DFT results

When an O atom (bonded to 1 In and 2 Zn; 3.20 Å from the defect) at an O vacancy holding one H (charge -1; as H on metal; the missing O was bonded to 2 In and 2 Zn; nearest metals Zn at 2.1 Å, In at 2.2 Å, In at 2.3 Å, Zn at 2.3 Å and Ga at 3.4 Å) in low-density amorphous InGaZnO4 (5.24 g/cm³) is calculated with HSE06 on r2SCAN geometries (remark: such values missed their lab check; a learned potential made the glass; it may ionize in a larger cell; metals trap two of the electrons, and in HSE06 such forms are almost never as stable as charge +1), the ¹⁷O C_Q is 4.68 MHz.